According to r²SCAN+D3(BJ), a sheet of NaCN4H3O (Pmma) (2 layers) has a valence band maximum below the vacuum level of 6.93 eV. At the sX-LDA level, a (100)-oriented surface of BaSrZnP2 (No. 36) (4.2 Å thick film) shows a valence band maximum below the vacuum level of 2.83 eV. According to r2SCAN, a 2D form of Zr$_4$SnSe$_{10}$ has a valence band maximum below the vacuum level of 6.11 eV. According to HSE12s, a two-dimensional structure of TaMo3ReS10 (No. 8) (2L) (remark: doubtful) has a valence band maximum below the vacuum level of 5.51 eV. At the rVV10 level, a 2D form of trigonal TiP$_2$O$_6$F$_2$ (P$\bar{3}$m1) (1-layer slab) shows a valence band maximum below the vacuum level of 7.96 eV. At the HISS level, a (100) slab of orthorhombic SrGeOSe$_2$ (P2$_1$2$_1$2$_1$) (film thickness 7.0 Å) shows a valence band maximum below the vacuum level of 6.40 eV. According to HSEsol, the (010) surface of Ge2Si5C (Cm) (3.7 Å film) has a valence band maximum below the vacuum level of 5.04 eV. At the r²SCAN+D3(BJ) level, a 2D form of monoclinic TeSe$_2$ (C2/m) (1-layer slab) shows a valence band maximum below the vacuum level of 5.49 eV. At the TASK level, the (11-20) surface of CdAlAsSe (R3m) (4.1 Å film) shows a valence band maximum below the vacuum level of 6.03 eV. According to HSE06, a (010) slab of orthorhombic Sr$_2$OTe (Cmcm) (film thickness 14.6 Å) has a valence band maximum below the vacuum level of 2.75 eV. According to PBEsol+D3(BJ), a (110) slab of CaIrO3-type MgSiO$_3$ (film thickness 5.2 Å) has a valence band maximum below the vacuum level of 6.69 eV. At the rVV10 level, neutral antisite selenium on the lead sublattice in a sheet of PbSnSe$_2$ (cell size N$_{atoms}$ = 36) (remark: doubtful) shows a valence band maximum below the vacuum level of 5.68 eV. According to r2SCAN, the (110) surface of Hg2InSe (C2/m) (3.9 Å film) has a valence band maximum below the vacuum level of 4.69 eV. According to MS-B86bl, the (010) surface of CsHgFCl2 (P21/m) (4.5 Å film) (remark: doubtful: the cells may differ in a second way, such as a distortion that only some of them made, so their differences needn't come from the stated change) has a valence band maximum below the vacuum level of 6.36 eV. At the BLYP level, a 2D form of W$_3$Mo$_2$S$_{10}$ shows a valence band maximum below the vacuum level of 5.47 eV. According to HISS, the (11-20) surface of MgZn2N2 (P-3m1) (5.0 Å film) has a valence band maximum below the vacuum level of 5.53 eV. At the HSE06 level, a (11$\bar{2}$0) slab of rhombohedral KCd$_2$Zn$_2$As$_3$ (R$\bar{3}$m) (film thickness 10.5 Å) shows a valence band maximum below the vacuum level of 4.35 eV. At the PBEsol level, a neutral oxygen vacancy in a sheet of CaO$_4$Cl$_2$ (cell size N$_{atoms}$ = 28) (remark: doubtful) shows a valence band maximum below the vacuum level of 4.65 eV. At the MS0 level, a (11$\bar{2}$0) slab of rhombohedral CsCrTe$_2$ (R$\bar{3}$m) (film thickness 8.3 Å) shows a valence band maximum below the vacuum level of 3.48 eV. According to r2SCAN, a (10$\bar{1}$0) slab of hexagonal BeZn$_2$STe$_2$ (P6$_3$mc) (film thickness 10.4 Å) has a valence band maximum below the vacuum level of 5.26 eV. According to PBEsol, a (010) slab of monoclinic Sr$_2$CaIn$_2$As$_4$ (C2/m) (film thickness 8.5 Å) has a valence band maximum below the vacuum level of 3.68 eV. At the PBEsol level, a (010) slab of monoclinic Hg$_2$ZnSeTe$_2$ (Cm) (film thickness 8.8 Å) shows a valence band maximum below the vacuum level of 5.17 eV. According to SCAN+rVV10, a (100) slab of monoclinic IrAsTe (P2$_1$/c) (film thickness 12.4 Å) has a valence band maximum below the vacuum level of 4.96 eV. At the PBEsol level, a (11$\bar{2}$0) slab of rhombohedral Cd$_4$SnS$_4$Se (R3m) (film thickness 7.8 Å) shows a valence band maximum below the vacuum level of 4.73 eV. At the LDA level, a 2D form of monoclinic Hf$_2$PtSe$_3$Te$_3$ (Cm) (2L) (remark: doubtful: the cells may differ in a second way, such as a distortion that only some of them made, so their differences needn't come from the stated change) shows a valence band maximum below the vacuum level of 5.02 eV. At the HSE06 level, a (11$\bar{2}$0) slab of trigonal CsCdTlCl$_6$ (P312) (film thickness 13.6 Å) shows a valence band maximum below the vacuum level of 8.18 eV. According to r²SCAN+rVV10, a 2D form of monoclinic YFeF$_6$ (C2/m) (2L) has a valence band maximum below the vacuum level of 9.01 eV. At the r2SCAN level, a (100) slab of tetragonal In$_5$P$_2$As$_3$ (I$\bar{4}$m2) (film thickness 4.2 Å) shows a valence band maximum below the vacuum level of 5.35 eV. According to r2SCAN, the (100) surface of Cd2Zn3S5 (C2) (17.6 Å film) has a valence band maximum below the vacuum level of 5.87 eV. At the PBEsol level, a 2D form of RaGa$_2$Br$_6$ shows a valence band maximum below the vacuum level of 6.81 eV. According to r2SCAN, a (100) slab of tetragonal CuGa$_2$AsTe$_2$ (I$\bar{4}$m2) (film thickness 10.4 Å) has a valence band maximum below the vacuum level of 4.09 eV. According to HSE06, the (11-20) surface of Ga2Al2NP3 (P3m1) (9.2 Å film) has a valence band maximum below the vacuum level of 5.83 eV.